MgMnGe [P4/nmm], double counting: fixed, kelvin: 1000 / r2SCAN+DMFT at 1000 K with a fixed double counting, paramagnetic / gap in the paramagnetic DMFT spectral function: 0.0 eV
MnPtSb [F-43m], double counting: fixed, kelvin: 600 / r2SCAN+DMFT at 600 K with a fixed double counting, paramagnetic / gap in the paramagnetic DMFT spectral function: 0.0 eV / largest long-lived local moment along one axis in paramagnetic DMFT: 3.99 Bohr magnetons / maximum root-mean-square z component of the instantaneous local moment in DMFT: 4.08 Bohr magnetons
AlB2-type MnB2 [P6/mmm], double counting: fixed, kelvin: 600 / r2SCAN+DMFT at 600 K with a fixed double counting, paramagnetic / gap in the paramagnetic DMFT spectral function: 0.0 eV / maximum root-mean-square z component of the instantaneous local moment in DMFT: 2.38 Bohr magnetons [experiment: MnB2 (P6/mmm): band gap = 0 eV (a metal, no gap)]
Co10GaB3 [Fm-3m], double counting: fixed, kelvin: 600 / r2SCAN+DMFT at 600 K with a fixed double counting, paramagnetic / gap in the paramagnetic DMFT spectral function: 0.0 eV
Ni2Pt3 [P-1], double counting: fixed, kelvin: 600 / r2SCAN+DMFT at 600 K with a fixed double counting, paramagnetic / gap in the paramagnetic DMFT spectral function: 0.0 eV
Ni2SiO4 [Fd-3m], double counting: following, kelvin: 600 / r2SCAN+DMFT at 600 K, paramagnetic / gap in the paramagnetic DMFT spectral function: 6.3 eV / largest long-lived local moment along one axis in paramagnetic DMFT: 1.88 Bohr magnetons / maximum root-mean-square z component of the instantaneous local moment in DMFT: 1.91 Bohr magnetons
Fe3Zn5 [Cmmm], double counting: fixed, kelvin: 600 / r2SCAN+DMFT at 600 K with a fixed double counting, paramagnetic / gap in the paramagnetic DMFT spectral function: 0.0 eV / largest long-lived local moment along one axis in paramagnetic DMFT: 2.13 Bohr magnetons / maximum root-mean-square z component of the instantaneous local moment in DMFT: 2.43 Bohr magnetons
Fe3B2 [P4/mbm], double counting: fixed, kelvin: 600 / r2SCAN+DMFT at 600 K with a fixed double counting, paramagnetic / gap in the paramagnetic DMFT spectral function: 0.0 eV
tau-MnAl [P4/mmm], double counting: fixed, kelvin: 600 / r2SCAN+DMFT at 600 K with a fixed double counting, paramagnetic / gap in the paramagnetic DMFT spectral function: 0.0 eV / maximum root-mean-square z component of the instantaneous local moment in DMFT: 2.82 Bohr magnetons
Fe3Al2Ge [P63/mmc], double counting: fixed, kelvin: 600 / r2SCAN+DMFT at 600 K with a fixed double counting, paramagnetic / gap in the paramagnetic DMFT spectral function: 0.0 eV
Co2Si [Pnma], double counting: fixed, kelvin: 600 / r2SCAN+DMFT at 600 K with a fixed double counting, paramagnetic / gap in the paramagnetic DMFT spectral function: 0.0 eV / largest long-lived local moment along one axis in paramagnetic DMFT: 0.24 Bohr magnetons [experiment: Co2Si (Pnma): band gap = 0 eV (metallic, no gap)]
ZrCoSi [Pnma], double counting: fixed, kelvin: 600 / r2SCAN+DMFT at 600 K with a fixed double counting, paramagnetic / gap in the paramagnetic DMFT spectral function: 0.0 eV / largest long-lived local moment along one axis in paramagnetic DMFT: 0.16 Bohr magnetons
TiAuAl [P63/mmc], double counting: fixed, kelvin: 600 / r2SCAN+DMFT at 600 K with a fixed double counting, paramagnetic / gap in the paramagnetic DMFT spectral function: 0.0 eV / correlation-induced mass enhancement calculated with DMFT: 1.36 / electronic specific heat coefficient γ per formula unit from dynamical mean-field theory: 11.9 mJ/(mol K²) / largest long-lived local moment along one axis in paramagnetic DMFT: 0.40 Bohr magnetons / maximum root-mean-square z component of the instantaneous local moment in DMFT: 1.67 Bohr magnetons
yttrium ruthenate [Fd-3m], u: 7.0, double counting: following, kelvin: 600 / PBEsol+DMFT at 600 K with U = 7 eV, paramagnetic / gap in the paramagnetic DMFT spectral function: 0.0 eV / largest long-lived local moment along one axis in paramagnetic DMFT: 1.76 Bohr magnetons / maximum root-mean-square z component of the instantaneous local moment in DMFT: 2.11 Bohr magnetons
NiTi2O5 [Cmcm], double counting: following, kelvin: 600 / r2SCAN+DMFT at 600 K, paramagnetic / gap in the paramagnetic DMFT spectral function: 2.6 eV / largest long-lived local moment along one axis in paramagnetic DMFT: 1.86 Bohr magnetons / maximum root-mean-square z component of the instantaneous local moment in DMFT: 1.90 Bohr magnetons
V2Fe3Pt3 [Pmmm], double counting: fixed, kelvin: 600 / r2SCAN+DMFT at 600 K with a fixed double counting, paramagnetic / gap in the paramagnetic DMFT spectral function: 0.0 eV / largest long-lived local moment along one axis in paramagnetic DMFT: 1.09 Bohr magnetons / maximum root-mean-square z component of the instantaneous local moment in DMFT: 2.10 Bohr magnetons
YCo4B [P6/mmm], double counting: fixed, kelvin: 600 / r2SCAN+DMFT at 600 K with a fixed double counting, paramagnetic / gap in the paramagnetic DMFT spectral function: 0.0 eV
MnAl3 [I4/mmm], double counting: fixed, kelvin: 600 / r2SCAN+DMFT at 600 K with a fixed double counting, paramagnetic / gap in the paramagnetic DMFT spectral function: 0.0 eV / maximum root-mean-square z component of the instantaneous local moment in DMFT: 2.32 Bohr magnetons [experiment: MnAl3 (phase not stated): band gap = 0 eV (metallic, no gap)]
CoNi2 [Immm], double counting: fixed, kelvin: 600 / r2SCAN+DMFT at 600 K with a fixed double counting, paramagnetic / gap in the paramagnetic DMFT spectral function: 0.0 eV
ZrMn2 [P6_3/mmc], double counting: fixed, kelvin: 600 / r2SCAN+DMFT at 600 K with a fixed double counting, paramagnetic / gap in the paramagnetic DMFT spectral function: 0.0 eV / largest long-lived local moment along one axis in paramagnetic DMFT: 1.38 Bohr magnetons / maximum root-mean-square z component of the instantaneous local moment in DMFT: 2.52 Bohr magnetons